| Formula | System | Theory | Ionization potential [eV] |
|---|---|---|---|
| β-BaZn2As2(101) | film 11.7 angstroms in thickness | r2SCAN meta-GGA | 4.6 |